{"compound": "gas-phase dissociation Zn(NEt2) → Zn + NEt2", "method": "CCSD(T)//ωB97X-D3(BJ)", "remark": "not checked against measurements", "bond cleavage energy at 0 K [eV]": 0.64}
{"compound": "aqueous conversion of [Co(NH3)5(H2O)]²⁺ (octahedral, quartet) to [Co(NH3)5]²⁺ (trigonal bipyramidal, quartet)", "system": "balanced by liquid water", "method": "ωB97M-V/SMD//B3LYP-D4 with no outer waters", "remark": "not checked against measurements", "standard ΔG at 25 °C [kJ mol⁻¹]": 11.7}
{"compound": "a-Si3N4 surface bearing 4.3 NH2 groups and 4.3 NH groups per nm²", "system": "reaction N-H* + CoCp(CO)2 → N-Co(CO)2* + CpH (CoCp(CO)2 = dicarbonyl(cyclopentadienyl)cobalt), 1.16 nm² cell", "method": "optB88-vdW//r²SCAN+rVV10", "remark": "r2SCAN+rVV10 missed its lab check on barriers; its edge-sharing tetrahedra may be unusually reactive; one patch of a glass that a learned potential made; the slab has a lower form", "activation barrier from the adsorbed state [eV]": 1.63, "ETS relative to the separated reactants [eV]": 0.81}
{"compound": "rutile SnO2", "space_group": "P42/mnm", "system": "vanadium (V, which isn't a vacancy) on Sn's site, charge +1, atom: Sn with 6 O at 2.03 to 2.15 Å, 3.2 Å from the defect", "method": "r²SCAN ΔSCF", "remark": "such values missed their lab check, which had only other elements", "Sn 3d binding energy shift with respect to the pristine bulk [eV]": 0.52, "initial-state Sn 3d binding-energy shift with respect to the pristine crystal [eV]": 0.62, "core-hole screening component of the tin 3d XPS chemical shift vs. the defect-free crystal [eV]": -0.10}
{"compound": "(O2)_i in a-InGaZnO4", "system": "charge 0, as a triplet O2 molecule, with O bonded to Zn at 2.47 Å, and O bonded to In at 2.52 Å, In at 2.59 Å", "method": "r²SCAN", "remark": "a learned potential made the glass", "O–O bond distance [Å]": 1.224, "highest harmonic vibrational frequency of the defect atoms (host fixed) [cm^-1]": 1438, "mean atoms-in-molecules (AIM) charge of that oxygen [e]": -0.12}
{"compound": "LaF3 in its bulk form", "space_group": "P-3c1", "system": "etch reaction LaF3(s) + 2 HNMe2(g) → LaF(NMe2)2(g) + 2 HF(g)", "method": "ωB97M-V//r²SCAN+rVV10", "remark": "only r2SCAN+rVV10 has a lab check's verdict", "energy of the overall reaction per atom removed [eV]": 7.82}
{"compound": "CoAl with an amorphous structure", "system": "melt-quenched, begun with parallel moments", "method": "GGA-PBEsol", "remark": "a learned potential made the glass", "mean size of an atom's magnetic moment [μB]": 0.21, "largest size of an atom's magnetic moment [μB]": 1.23}
{"compound": "MoSi2 (molybdenum silicide)", "space_group": "I4/mmm", "system": "Cr_Si defect", "method": "GGA-PBEsol", "Cr defect site moment along the supercell's total magnetic moment [Bohr magnetons]": 2.44}
{"compound": "interstitial O2 molecule in amorphous In-Ga-Zn oxide (In:Ga:Zn = 3:1:2)", "system": "at a site beside a void where it rests at charge 0 as a triplet O2 molecule, with O bonded to no metal, and O bonded to no metal, Fermi level at the conduction band minimum, against O2 gas", "method": "HSE06", "remark": "a learned potential made the glass; not checked against measurements, and a related check on crystals missed; without dispersion; one site in one model; includes a lasting rearrangement of the glass", "E^f (q = -2) [eV]": -0.29}
{"compound": "gas-phase dissociation RhCp(C2Me2)⁻ → Rh(C2Me2) + Cp⁻", "system": "C2Me2: 2-butyne", "method": "ωB97M-V//ωB97X-D3(BJ)", "remark": "not checked against measurements", "dissociation energy at 0 K [eV]": 2.62}
{"compound": "brookite TiO2 alloyed with Ge on the Ti sublattice (4 Ge per 8 formula units)", "system": "one quasi-random cell, stress-free, space group P1", "method": "r²SCAN+rVV10", "remark": "not checked against measurements; the brookite cell's phonons weren't tested", "smallest unit cell dimension [Å]": 5.074, "second-longest lattice constant [Å]": 5.349, "largest unit cell length [Å]": 8.992, "volume per formula unit [Å3]": 30.50, "maximum atomic displacement from ideal positions [Å]": 0.11}
{"compound": "tin silicate model compound Si(OH)3-OSn(OH)3 undergoing Si–O cleavage by OH⁻ in aqueous medium", "system": "3 further explicit waters, etchant at 1 mol/L, associative path", "method": "ωB97M-V/SMD//B3LYP-D4", "remark": "this method missed its lab check; includes the metal's uptake of water; the metal may hold too few waters; forms with a further bridge, which can be much lower, were left out", "G(reactant complex) − G(separated reactants) at 25 °C [kJ mol⁻¹]": -83.8, "Gibbs activation energy ΔG‡ of TS1 measured from the separate reactants (2 H transfers with formation of the Si-O bond, 25 °C) [kJ mol⁻¹]": 15.0, "free energy ΔG of the reaction intermediate referenced to infinitely separated reactants (adduct, 25 °C) [kJ mol⁻¹]": -39.2, "ΔG of TS2 vs. separated reactants (Si–O cleavage, 25 °C) [kJ mol⁻¹]": -34.0, "relative Gibbs energy of the post-reaction complex (25 °C, separated reactants as zero) [kJ mol⁻¹]": -79.2}